First-principles data

Compound	Case	Method	Remark	Magnitude of the vacuum-level offset between the two faces [eV]
free-standing HfO2 slab (parent phase: monoclinic P21/c, orientation: (110), cation layers: 8)	adsorbate density 4 H2O/38 Å² on each face	PBEsol on r2SCAN+rVV10 geometries	not checked against measurements; some molecules are loosely bound and turn easily; sensitive to the arrangement of H	0.01